{"formula": "C3Hf2N3NbZr3", "sg": "#157", "xc": "SevenNet-l3i5 (machine-learned potential)", "formation enthalpy [eV/atom]": -1.20}
{"formula": "cadmium antimonide", "sg": "#61", "case": "(001) face, 12.8 Å thick film", "xc": "HSE06", "remark": "doubtful: the step to a band edge, which was taken from another method's bands, may not hold here", "electron affinity χ [eV]": 3.94}
{"formula": "BInP2", "sg": "#160", "xc": "PBE", "frequency of the lowest Γ-point optical mode (negative values denote imaginary frequencies) [cm-1]": 88.09}
{"formula": "CoCuO8Rh4", "sg": "#216", "xc": "LDA", "remark": "doubtful: it includes the strain energy of another functional's geometry", "mixing enthalpy with respect to Fd-3m CuRh2O4 and Fd-3m CoRh2O4 [meV/atom]": -8.278}
{"formula": "open-framework silicon (Si24)", "sg": "#63", "case": "V_Si^{0} center (site 1 of 3), supercell size: 36 atoms", "xc": "r²SCAN", "average outward breathing displacement of the defect's nearest neighbours [angstrom]": -0.096, "largest displacement of a host atom [angstrom]": 0.334}
{"formula": "H4Li4Rh", "sg": "#87", "case": "(001) face, 8.1 Å thick film", "xc": "PBEsol", "z_max − z_min of the slab's atomic positions [angstrom]": 6.074, "separation of the closest pair of atoms [angstrom]": 1.702}
{"formula": "HfN4Zr3", "sg": "#187", "case": "(11-20) face, 4.7 Å thick film", "xc": "PBEsol", "WF [eV]": 3.69}
{"formula": "BiVO4", "sg": "P4/nbm", "case": "(100) surface, 8.4 Å film", "xc": "CHGNet 0.3.0 (machine-learned potential)", "surface energy σ [J m⁻²]": 0.18}
{"formula": "Co8Nb3", "sg": "#12", "xc": "PBE", "a [angstrom]": 8.291, "cell length b [angstrom]": 3.636, "c-axis length [angstrom]": 9.419, "mass density [g/cm^3]": 9.090, "mean nearest-neighbour (NN) spacing [angstrom]": 2.535, "conventional unit-cell parameter β [degrees]": 105.1}
{"formula": "Al2InN4Y", "sg": "#160", "xc": "PBEsol", "a [angstrom]": 3.140, "c-axis length [angstrom]": 30.57, "mass density [g/cm^3]": 5.987, "mean nearest-neighbour (NN) spacing [angstrom]": 2.184, "separation of the closest pair of atoms [angstrom]": 2.111}
{"formula": "AlGa2N2P", "sg": "#8", "case": "Cd_Ga center (site 2 of 4), substituted fraction x = 1/8", "xc": "PBE", "a [angstrom]": 18.32, "cell length b [angstrom]": 3.340, "c-axis length [angstrom]": 6.096, "doped-site bond distance d_avg, averaged over the 4 nearest neighbours [angstrom]": 2.331, "ΔV/V (per-atom volumes) [%]": 1.775}
{"formula": "rutile-type iridium dioxide", "case": "(100) face, 13.5 Å thick film", "xc": "optB86b-vdW", "WF [eV]": 6.27}
{"formula": "Bi3SbSe6", "case": "ultrathin sheet", "xc": "LDA", "IP [eV]": 5.91}
{"formula": "fcc aluminum", "case": "Cd_Al center, substituted fraction x = 1/27", "xc": "LDA", "DOS within ~0.4 eV of EF [states/eV per atom]": 0.387}
{"formula": "AlCaLaO4", "sg": "#107", "case": "(100) face, 5.6 Å thick film", "xc": "vdW-DF-C09", "IP [eV]": 3.88}
{"formula": "LiPt", "sg": "#187", "xc": "LDA", "Fermi-surface average of vF [10⁵ m/s]": 9.022}